## ZnEt2 adsorbed on fluorinated β-Ga2O3(010), with 2.9 terminal F and 8.7 bridging F per nm², coverage 0.73 per nm², intact
HSE06-D3//r²SCAN+rVV10 results
remark: not checked against measurements; the surface is metastable, as it has a lower form; at best metastable, as a reacted form is lower in r2SCAN+rVV10; a bond of the surface opens
ΔE_ads (negative means binding): -1.41 eV

## SiH3Cl adsorbed on Si-terminated NiSi2(111)
optB88-vdW//rev-vdW-DF2 results
remark: the same calculation in rev-vdW-DF2 missed its lab check
binding energy to the surface (negative if bound): -0.36 eV
formation energy taking SiH4(g), HCl(g) and H2(g) as reference states: -1.15 eV

## AlCl3 adsorbed on Ge(100)-(2×1), with one SH and one H on each dimer, and every SH on the same side of the row, coverage 0.78 per nm², intact
HSE06-D3//r²SCAN+rVV10 results
remark: not checked against measurements; counts from the monomer, though the vapour can be largely dimers
ΔE_ads (negative means binding): -1.49 eV

## CO adsorbed on hydroxylated rutile SnO2(110), with 4.7 terminal OH and 4.7 bridging OH per nm², coverage 0.78 per nm², intact
rev-vdW-DF2//r²SCAN+rVV10 results
remark: not checked against measurements; depends on the slab's thickness
ΔE_ads (negative means binding): -0.19 eV

## N2H4 adsorbed on the MeCp-precovered Ir(111) surface (1.9 MeCp/nm²), 1.61 nm² cell
rev-vdW-DF2 results
remark: this method missed its lab check on clean surfaces
binding energy to the surface (negative if bound): -1.24 eV

## O2/anatase TiO2(101) adsorption system with a bare substrate, coverage 0.86 per nm², intact
r²SCAN+rVV10 results
remark: not checked against measurements
ΔE_ads (negative means binding): -0.25 eV

## AlCl3 on Si(111) terminated by one F atom per surface Si atom, coverage 0.87 per nm², intact
HSE06-D3//r²SCAN+rVV10 results
remark: not checked against measurements; an idealized termination; counts from the monomer, though the vapour can be largely dimers
ΔE_ads (negative means binding): -0.64 eV

## EtOH adsorbed on fluorinated monoclinic ZrO2(-111), with 18.0 F per nm², coverage 0.75 per nm², intact
HSE06-D3//r²SCAN+rVV10 results
remark: not checked against measurements; the surface is metastable, as it has a lower form; a bond of the surface opens
ΔE_ads (negative means binding): -1.41 eV

## SiCl4 adsorbed on AlN(0001) with NH2 on 3/4 of the top Al atoms and NH3 on the remaining 1/4, coverage 1.00 per nm², intact
ωB97M-V//r²SCAN+rVV10 results
remark: not checked against measurements; the slab has an unscreened polarization field; at best metastable, as a reacted form is lower in r2SCAN+rVV10
ΔE_ads (negative means binding): -0.44 eV

## adsorbed SOCl2 on TMS-capped α-cristobalite SiO2(101), 2.4 O-TMS/nm² and 2.4 OH/nm², coverage 0.61 per nm², intact
rev-vdW-DF2//r²SCAN+rVV10 results
remark: not checked against measurements; distant slab atoms move, so it may depend on the cell's size; one of several forms of this termination; at best metastable, as a reacted form is lower in r2SCAN+rVV10
ΔE_ads (negative means binding): -0.44 eV

## SiBr3Cl/MoSi2(10-11) (hexagonal phase, Si termination)
r²SCAN+rVV10//rev-vdW-DF2 results
remark: the same calculation in rev-vdW-DF2 missed its lab check
binding energy to the surface (negative if bound): -0.54 eV
formation energy ΔE_f with respect to gaseous HCl, SiH4, HBr and H2: -3.71 eV

## HiPr-amd adsorbed on Ni-terminated δ-Ni2Si(100) (axes b < a < c), HiPr-amd: N,N'-diisopropylacetamidine
RPBE//rev-vdW-DF2 results
remark: the same calculation in rev-vdW-DF2 missed its lab check
binding energy to the surface (negative if bound): -0.26 eV
formation energy taking CH4(g), NH3(g) and H2(g) as reference states: 7.99 eV

## SiH2(NHtBu)2 adsorbed on fluorinated monoclinic HfO2(-111), with 18.3 F per nm², coverage 0.76 per nm², intact
HSE06-D3//r²SCAN+rVV10 results
remark: not checked against measurements; the surface is metastable, as it has a lower form; a bond of the surface opens
ΔE_ads (negative means binding): -1.33 eV

## Hdmpd adsorbed on Ru(10-15), Hdmpd: 2,4-dimethyl-1,3-pentadiene
r²SCAN+rVV10//rev-vdW-DF2 results
remark: the same calculation in rev-vdW-DF2 missed its lab check
binding energy to the surface (negative if bound): -3.68 eV
formation energy referenced to gas-phase CH4 and H2: 3.53 eV

## SiH3Cl/HfSi(210) adsorption system (Si-terminated surface, crystal axes chosen so that b < c < a)
rev-vdW-DF2 results
remark: this method missed its lab check
binding energy to the surface (negative if bound): -1.59 eV
formation energy taking SiH4(g), HCl(g) and H2(g) as reference states: -2.34 eV

## atomic S adsorbed on bare cubic TaN(100), distorted, coverage 0.65 per nm²
vdW-DF2 results
remark: the same calculation in r2SCAN+rVV10 missed its lab check; the clean slab has a lower form in this method; the thin slab distorts; the surface is metastable, as it has a lower form
ΔE_ads (negative means binding): -4.78 eV

## isobutane adsorbed on hydroxylated α-Al2O3(0001), with 15.3 bridging OH per nm², coverage 0.73 per nm², intact
rev-vdW-DF2//r²SCAN+rVV10 results
remark: not checked against measurements
ΔE_ads (negative means binding): -0.33 eV

## atomic O on Co(0001)-(1×1)-H (H in fcc hollows), coverage 1.19 per nm²
r²SCAN+rVV10 results
remark: not checked against measurements; at best metastable, as a reacted form is lower in r2SCAN+rVV10; a bond of the surface opens
ΔE_ads (negative means binding): -4.01 eV
E_ad referenced to 0.5 O2: -1.18 eV

## acetylacetone (enol) adsorbed on 4H-SiC(0001), with one H on each top Si atom, coverage 1.02 per nm², intact
RPBE-D3//r²SCAN+rVV10 results
remark: not checked against measurements
ΔE_ads (negative means binding): -0.41 eV

## PH3 adsorbed on the clean Cu2O(111) surface, coverage 0.81 per nm², intact
HSE06-D3//r²SCAN+rVV10 results
remark: not checked against measurements; distant slab atoms move, so it may depend on the cell's size; the surface is metastable, as it has a lower form
ΔE_ads (negative means binding): -1.74 eV

## Al(CH3)ClI adsorbed on Al-terminated θ-CuAl2(001)
RPBE//rev-vdW-DF2 results
remark: the same calculation in rev-vdW-DF2 missed its lab check
binding energy to the surface (negative if bound): -1.05 eV
formation energy E_f with respect to solid aluminum and gaseous CH4, HCl, HI and H2: -2.37 eV

## NMe3 adsorbed on amorphous Si3N4 with 4.3 NH2 and 4.3 NH per nm², coverage 0.86 per nm², intact
ωB97M-V//r²SCAN+rVV10 results
remark: not checked against measurements; one small patch, and a learned potential made the glass; the surface is metastable, as it has a lower form
ΔE_ads (negative means binding): -0.62 eV

## N2 adsorbed on the Cu (111) facet
r²SCAN+rVV10//rev-vdW-DF2 results
remark: the same calculation in rev-vdW-DF2 missed its lab check
binding energy to the surface (negative if bound): -0.10 eV
formation energy referenced to gas-phase NH3 and H2: 1.89 eV

## SiHCl3 surface species on a Mo3Si(110) slab with silicon termination
r²SCAN+rVV10//rev-vdW-DF2 results
remark: the same calculation in rev-vdW-DF2 missed its lab check
binding energy to the surface (negative if bound): -0.52 eV
formation energy taking HCl(g), SiH4(g) and H2(g) as reference states: -3.05 eV

## C2H6 adsorbed on Al3Sc(111) exposing both Al and Sc atoms
r²SCAN+rVV10//rev-vdW-DF2 results
remark: the same calculation in rev-vdW-DF2 missed its lab check
binding energy to the surface (negative if bound): -0.31 eV
formation energy referenced to gas-phase CH4 and H2: 0.49 eV

## SiBrCl3 surface species on a Mo5Si3(110) slab with silicon termination
rev-vdW-DF2 results
remark: this method missed its lab check
binding energy to the surface (negative if bound): -0.44 eV
formation energy ΔE_f with respect to gaseous HCl, SiH4, HBr and H2: -3.54 eV

## WCl5 on clean amorphous InGaZnO4, coverage 0.86 per nm², intact
r²SCAN+rVV10 results
remark: not checked against measurements; partly dissociated, with a bond stretched by over 18%; one small patch, and a learned potential made the glass; a bond of the surface opens
ΔE_ads (negative means binding): -3.96 eV

## SiMe3(NHSiMe3) adsorbed on bare monoclinic WO3(001), coverage 0.92 per nm², intact
RPBE-D3//r²SCAN+rVV10 results
remark: not checked against measurements; the gap nearly closes, so it's sensitive to the cell and method; at best metastable, as a reacted form is lower in r2SCAN+rVV10
ΔE_ads (negative means binding): -1.02 eV

## HfCl4 on the rutile GeO2 (110) surface, bare, coverage 0.93 per nm², intact
r²SCAN+rVV10 results
remark: not checked against measurements; depends on the slab's thickness
ΔE_ads (negative means binding): -2.31 eV

## SiCl4 adsorbed on Si-terminated C54-TiSi2(111)
RPBE//rev-vdW-DF2 results
remark: the same calculation in rev-vdW-DF2 missed its lab check
binding energy to the surface (negative if bound): 0.21 eV
formation energy taking HCl(g), SiH4(g) and H2(g) as reference states: -2.54 eV

## NMe3 adsorbed on W(110), with half a layer of O in threefold hollows (2×1), coverage 0.88 per nm², intact
r²SCAN+rVV10 results
remark: not checked against measurements
ΔE_ads (negative means binding): -1.01 eV

## Ni(acac)2 adsorbed on Al/Ni-terminated NiAl(110) precovered with 7.3 CH3 per nm², 1.64 nm² cell, acac: acetylacetonate
RPBE//rev-vdW-DF2 results
remark: the same calculation in rev-vdW-DF2 missed its lab check on clean surfaces
binding energy to the surface (negative if bound): 0.78 eV